orthorhombic BiCoLa4Sb [#38], uniaxial strain ε = -1.5% along [100] by SOGGA11 → near-Fermi-level density of states (DOS, window half-width ≈ 0.2 eV) 0.703 states/eV per atom
tetragonal GaAuCu2Se4 [#121], +2% equibiaxial strain in (100), other strain components zero by vdW-DF2 (remark: doubtful: the average over energy may be far from the value at the Fermi level itself, and can even change the other way) → near-Fermi-level density of states (DOS, window half-width ≈ 0.2 eV) 0.654 states/eV per atom
rhombohedral Ga4Co2Sc [#166] by optB88-vdW → near-Fermi-level density of states (DOS, window half-width ≈ 0.2 eV) 0.595 states/eV per atom
Zr2YSe4 [P2/m] by r2SCAN → near-Fermi-level density of states (DOS, window half-width ≈ 0.2 eV) 0.518 states/eV per atom
monoclinic GeSe3 [#11], +1.6% equibiaxial strain in (001), other strain components zero by rev-vdW-DF2 → near-Fermi-level density of states (DOS, window half-width ≈ 0.2 eV) 0.065 states/eV per atom, E(ε) − E(0) 2.273 meV per atom, average in-plane stress (σ_xx + σ_yy)/2 (tensile > 0) 0.930 GPa
orthorhombic CoRhIrV [#47], pressurized to 2 GPa by LDA → near-Fermi-level density of states (DOS, window half-width ≈ 0.2 eV) 0.605 states/eV per atom, ⟨v_F⟩ 4.245 10⁵ m/s
orthorhombic Al5Co4Ru [#65], -2.4% equibiaxial strain in (001), other strain components zero by LDA → near-Fermi-level density of states (DOS, window half-width ≈ 0.2 eV) 0.313 states/eV per atom
FeCu2Ga [P4/mmm], on the lattice of FeNi2Ga by HSE06 → near-Fermi-level density of states (DOS, window half-width ≈ 0.2 eV) 0.387 states/eV per atom, spin polarisation in the vicinity of the Fermi level -39.60 %, largest local spin magnetic moment μ_spin 2.970 Bohr magnetons